Simulation summary

An interstitial N atom in Ga1 In1 O4 Zn1 [P2/m] (with its cations ordered, in its lowest form at each charge) was studied in DD-r2SCAN (remark: not checked against measurements), where its (0/2+) CTL above the VBM equals 2.37 eV, its dε(+2/0)/dP, referenced to the VBM equals -15 meV/GPa and its pressure coefficient of the energy separation from the (+2/0) level up to the CBM equals 38 meV/GPa.

A Pt-for-Si substitution in beta-Si3N4 was studied in r2SCAN with HSE06 band edges (remark: spin-orbit coupling matters here, and is left out; less sure for a partly filled d or f shell; a charge may not be stable; the host's gap may be too narrow), where its (2-/1-) CTL above the VBM equals 3.40 eV and its (2-/1-) CTL below the CBM equals 2.37 eV.

Within HSE, interstitial B in trigonal Te [P3121] (remark: an unsure finite-size correction; a lower state may be missing; spin-orbit coupling matters here, and is left out; a charge may not be stable; this method missed its lab check) is found to have a (0/1+) CTL above the VBM of 0.27 eV, a (0/1+) CTL below the CBM of 0.45 eV, a (1-/0) CTL above the VBM of 0.42 eV and a (1-/0) CTL below the CBM of 0.31 eV.

Within HSE06 + a hydrogenic model with r2SCAN's band mass, Sb on Ge's site in diamond-cubic Ge [Fd-3m] (remark: an unsure finite-size correction; spin-orbit coupling matters here, and is left out; too shallow, from the light mass at Γ; this method missed its lab check) is found to have a (0/1+) CTL above the VBM of 0.76 eV and a (0/1+) CTL below the CBM of 0.00 eV. Experiment gives Ge (Fd-3m) a defect level below the conduction band of 9.6 meV (for Sb, donor ground state). Experiment gives Ge (diamond, Fd-3m) a defect level below the conduction band of 0.0096 eV (for Sb, donor).

Within HISS, a defect pair of an interstitial H atom and a Mg-for-Si substitution in α-quartz SiO2 (net spin 0 μB at charge +1 and 1 μB at charge 0, in a metastable form at charge 0) (remark: it has rearranged away from the named sites; this method missed its lab check) is found to have a (0/1+) CTL above the VBM of 2.36 eV and a (0/1+) CTL below the CBM of 6.61 eV.

Within r²SCAN, an Os-for-Zr substitution in monoclinic ZrO2 (net spin 2 μB at charge +2 and 3 μB at charge +1) (remark: this method missed its lab check) is found to have a (1+/2+) CTL above the VBM of 0.94 eV and a (1+/2+) CTL below the CBM of 3.21 eV.

Within PBEsol on r2SCAN geometries, amorphous SiO2 with one added Sn atom (mean over cells' lowest sites) (remark: not checked against measurements; a learned potential made the glass) is found to have a (1+/2+) CTL above the VBM of 2.41 eV and a (0/1+) CTL above the VBM of 3.07 eV.

A Zn-for-Si substitution in 4H-SiC (in its lowest form at each charge) was studied in r²SCAN (remark: the spin is unsure; not checked against measurements), where its (1-/0) CTL above the VBM equals 0.58 eV, its dε(0/-1)/dP, referenced to the VBM equals 2 meV/GPa and its pressure coefficient of the energy separation from the (0/-1) level up to the CBM equals 0 meV/GPa.

An interstitial P atom in Al7 N8 Sc1 [Cm] (an ordered alloy) was studied in DD-RSH-CAM (remark: a lower state may be missing; the guest may have taken a host atom's site; this method missed its lab check), where its (3-/1-) CTL above the VBM equals 5.54 eV and its (3-/1-) CTL below the CBM equals 0.47 eV.

A Mg-for-Ba substitution in tetragonal BaTiO3 was studied in DD-RSH-CAM (remark: the perfect host is probably unstable at 0 K; the carriers may be the host's own; a charge may not be stable), where its (2+/4+) CTL above the VBM equals 0.98 eV, its (2+/4+) CTL below the CBM equals 3.37 eV, its (0/2+) CTL above the VBM equals 1.20 eV and its (0/2+) CTL below the CBM equals 3.14 eV.

Within HSE, Mn on Ga's site next to a vacancy of Ga in wurtzite GaN [P63mc] (net spin 1 μB at charge +2 and 2 μB at charge +1) (remark: the spin is unsure; may be a broken-symmetry spin state) is found to have a (1+/2+) CTL above the VBM of 0.55 eV and a (1+/2+) CTL below the CBM of 2.66 eV.

Within r²SCAN, interstitial O next to interstitial O in HfO2 [Pca21] (in its lowest form at each charge) (remark: not checked against measurements) is found to have a (2-/0) CTL above the VBM of 1.44 eV, a dε(0/-2)/dP, referenced to the VBM of 5 meV/GPa and a pressure coefficient of the energy separation from the (0/-2) level up to the CBM of 6 meV/GPa.

Rh_Pd in a penta-PdS2 single layer without substrate was studied in r2SCAN+rVV10 with spin–orbit coupling (remark: such values missed their lab check), where its (0/1+) CTL above the VBM equals -0.43 eV, its (0/1+) CTL below the CBM equals 1.84 eV, its ε(+1/0) − E_vac equals -6.18 eV, its (1-/0) CTL above the VBM equals 1.15 eV, its (1-/0) CTL below the CBM equals 0.27 eV and its ε(0/-1) − E_vac equals -4.60 eV.

An Al-for-W substitution in O3 W1 [P2_1/c] was studied in DD-RSH-CAM (remark: a charge may not be stable), where its (1+/2+) CTL above the VBM equals 1.89 eV, its (1+/2+) CTL below the CBM equals 1.98 eV, its (0/1+) CTL above the VBM equals 2.04 eV and its (0/1+) CTL below the CBM equals 1.83 eV.

Within HISS, an interstitial Ge atom in diamond cubic Si (net spin 0 μB at charge +2 and 1 μB at charge +1) (remark: one charge is never the lowest (negative U); this method missed its lab check) is found to have a (1+/2+) CTL above the VBM of 1.00 eV and a (1+/2+) CTL below the CBM of 0.42 eV.

Interstitial As in cubic Sc2O3 [Ia-3] was studied in r2SCAN with HSE06 band edges (remark: a lower state may be missing; the guest may have taken a host atom's site; the host's gap may be too narrow), where its (3-/1+) CTL above the VBM equals 3.96 eV and its (3-/1+) CTL below the CBM equals 1.74 eV.

Within HSE, As on Al's site in zinc-blende AlAs [F-43m] (in its lowest form at each charge) (remark: not checked against measurements) is found to have a (0/1+) CTL above the VBM of 1.11 eV, a dε(+1/0)/dP, referenced to the VBM of 21 meV/GPa and a pressure coefficient of the energy separation from the (+1/0) level up to the CBM of -43 meV/GPa.

Within HSE, interstitial W in gamma-InSe [R3m] (remark: a lower state may be missing; spin-orbit coupling matters here, and is left out; less sure for a partly filled d or f shell; a charge may not be stable; this method missed its lab check) is found to have a (1-/0) CTL above the VBM of 1.08 eV and a (1-/0) CTL below the CBM of 0.07 eV.

Mn on W's site in 2H-WSe2 [P63/mmc] was studied in r2SCAN+rVV10 with HSE06 band edges (remark: a lower state may be missing; less sure for a partly filled d or f shell; this method missed its lab check), where its (0/1+) CTL above the VBM equals 0.22 eV and its (0/1+) CTL below the CBM equals 1.28 eV.

Y substituting for S in free-standing monolayer 2H-WS2 was studied in dielectric-dependent range-separated hybrid r2SCAN (remark: such values missed their lab check), where its (0/1+) CTL above the VBM equals 0.95 eV, its (0/1+) CTL below the CBM equals 1.98 eV, its ε(+1/0) − E_vac equals -5.48 eV, its (1-/0) CTL above the VBM equals 2.11 eV, its (1-/0) CTL below the CBM equals 0.82 eV and its ε(0/-1) − E_vac equals -4.32 eV.

P on O's site in HfZrO4 [P-1] (an ordered alloy, on the 2i site with 1 Hf + 2 Zr + 1 O neighbours at a mean 2.20 Å) was studied in G₀W₀@r2SCAN + r2SCAN relaxation energies (remark: an unsure finite-size correction; the host's gap may be too narrow; not converged with the cell's size; not checked against measurements), where its (3+/5+) CTL above the VBM equals 2.58 eV.

As on S's site in free-standing monolayer 2H-MoS2 was studied in HSE (remark: such values missed their lab check), where its (0/1+) CTL above the VBM equals -0.20 eV, its (0/1+) CTL below the CBM equals 2.42 eV, its ε(+1/0) − E_vac equals -6.58 eV, its (1-/0) CTL above the VBM equals 0.67 eV, its (1-/0) CTL below the CBM equals 1.55 eV and its ε(0/-1) − E_vac equals -5.71 eV.

Mn on Ga's site in beta-Ga2O3 [C2/m] (on the 4i site with 6 O neighbours at a mean 2.00 Å) was studied in r2SCAN with HSE06 band edges (remark: less sure for a partly filled d or f shell; the host's gap may be too narrow; this method missed its lab check), where its (0/1+) CTL above the VBM equals 2.69 eV, its (0/1+) CTL below the CBM equals 1.50 eV, its (1-/0) CTL above the VBM equals 3.69 eV and its (1-/0) CTL below the CBM equals 0.51 eV.

A P-for-Cd substitution in cadmoselite (CdSe) was studied in HSE (remark: spin-orbit coupling matters here, and is left out), where its (1+/3+) CTL above the VBM equals 0.38 eV and its (1+/3+) CTL below the CBM equals 1.20 eV.